Within PBEsol, Cu randomly substituted for Mo in Mo (molybdenum) (Im-3m) (concentration of 3.0 per 100 host sites) is found to have a typical nearest-neighbor distance d(Cu–Cu) of 5.31 Å, a typical separation of Cu from its nearest Mo neighbour of 2.70 Å and a typical nearest-neighbor distance d(Mo–Mo) of 2.68 Å.